| compound | system | method | remark | result |
|---|---|---|---|---|
| polar Pca2₁ phase of ZrO2 with 3.12 cat.% Sr and compensating vacancies on 1.56% of O sites | (111) film at +2% biaxial strain, one quasi-random Zr31SrO63 cell, single domain, axis 1 the long one and 3 along the polarization as counted from fluorite | r2SCAN+rVV10 | not checked against measurements | elastic constant C11 288 GPa; elastic constant C22 350 GPa; elastic constant C33 354 GPa; elastic constant C23 110 GPa; elastic constant C13 82 GPa; elastic constant C12 107 GPa |
| polar orthorhombic (Pca21) ZrO2 with Ce on 12.5% of the cation sites, with the dopants filling adjacent cation planes in turn, normal to the polar phase's b axis | stress-free, Zr28Ce4O64 cell, single domain, axis 1 the long one and 3 along the polarization as counted from fluorite | PBEsol | not checked against measurements | elastic constant C11 338 GPa; elastic constant C22 371 GPa; elastic constant C33 367 GPa; elastic constant C23 135 GPa; elastic constant C13 120 GPa; elastic constant C12 140 GPa |
| Pca2₁ HfO2 with Ca on 3.12% and Nb on 6.25% of the cation sites | stress-free, one quasi-random Hf29Nb2CaO64 cell, single domain, axis 1 the long one and 3 along the polarization as counted from fluorite | r2SCAN+rVV10 | not checked against measurements | elastic constant C11 394 GPa; elastic constant C22 405 GPa; elastic constant C33 393 GPa; elastic constant C23 131 GPa; elastic constant C13 115 GPa; elastic constant C12 152 GPa |
| polar orthorhombic (Pca21) Hf0.5Zr0.5O2 with Gd on 6.25% of the cation sites and F on 3.12% of the anion sites | stress-free, one quasi-random Hf15Zr15Gd2O62F2 cell, single domain, axis 1 the long one and 3 along the polarization as counted from fluorite | LDA | not checked against measurements | elastic constant C11 398 GPa; elastic constant C22 393 GPa; elastic constant C33 377 GPa; elastic constant C23 136 GPa; elastic constant C13 130 GPa; elastic constant C12 165 GPa |
| wurtzite GaN with Sr on 4.17% of the cation sites and Zr on 4.17% of the cation sites | stress-free, one quasi-random Ga44Sr2Zr2N48 cell, single domain | PBEsol | not checked against measurements | elastic constant C11 303 GPa; elastic constant C12 127 GPa; elastic constant C13 100 GPa; elastic constant C33 318 GPa; elastic constant C44 80 GPa |
| Pca2₁ Hf0.5Zr0.5O2 with Sc on 12.5% and Nb on 12.5% of the cation sites | stress-free, one quasi-random Hf12Zr12Sc4Nb4O64 cell, single domain, axis 1 the long one and 3 along the polarization as counted from fluorite | HSE06 | not checked against measurements | elastic constant C11 306 GPa; elastic constant C22 391 GPa; elastic constant C33 387 GPa; elastic constant C23 121 GPa; elastic constant C13 77 GPa; elastic constant C12 111 GPa |
| Gd,Ge-codoped polar orthorhombic (Pca2_1) ZrO2 with Gd on 6.25% and Ge on 3.12% of the cation sites and compensating vacancies on 1.56% of the O sites | stress-free, one quasi-random Zr29Gd2GeO63 cell, single domain, axis 1 the long one and 3 along the polarization as counted from fluorite | r2SCAN | not checked against measurements | elastic constant C11 306 GPa; elastic constant C22 373 GPa; elastic constant C33 377 GPa; elastic constant C23 128 GPa; elastic constant C13 104 GPa; elastic constant C12 126 GPa |
| wurtzite Al0.75Sc0.25N doped with O (6.25% of anion sites), charge-compensated by cation vacancies (2.08% of cation sites) | (0001) film at 0% biaxial strain, one quasi-random Al35Sc12N45O3 cell, single domain | LDA | not checked against measurements | elastic constant C11 312 GPa; elastic constant C12 150 GPa; elastic constant C13 127 GPa; elastic constant C33 234 GPa; elastic constant C44 97 GPa |
| wurtzite AlN with Y on 33.3% of the cation sites | (0001) film at +3% biaxial strain, one quasi-random Al32Y16N48 cell, single domain | r2SCAN | not checked against measurements | elastic constant C11 229 GPa; elastic constant C12 108 GPa; elastic constant C13 109 GPa; elastic constant C33 198 GPa; elastic constant C44 94 GPa |
| wurtzite Al0.67Sc0.33N containing 8.33 at.% indium relative to total cations | stress-free, one quasi-random Al28Sc16In4N48 cell, single domain | HSE06 | not checked against measurements | elastic constant C11 299 GPa; elastic constant C12 145 GPa; elastic constant C13 129 GPa; elastic constant C33 212 GPa; elastic constant C44 96 GPa |
| wurtzite Ga0.75Sc0.25N containing 4.17 at.% indium relative to total cations | stress-free, one quasi-random Ga34Sc12In2N48 cell, single domain | r2SCAN | not checked against measurements | elastic constant C11 293 GPa; elastic constant C12 136 GPa; elastic constant C13 116 GPa; elastic constant C33 264 GPa; elastic constant C44 79 GPa |
| polar Pca2₁ phase of Hf0.5Zr0.5O2 with 3.12 cat.% Ca and compensating vacancies on 1.56% of O sites | (111) film at -1% biaxial strain, one quasi-random Zr16Hf15CaO63 cell, single domain, axis 1 the long one and 3 along the polarization as counted from fluorite | r2SCAN+rVV10 | not checked against measurements | elastic constant C11 402 GPa; elastic constant C22 395 GPa; elastic constant C33 387 GPa; elastic constant C23 133 GPa; elastic constant C13 129 GPa; elastic constant C12 163 GPa |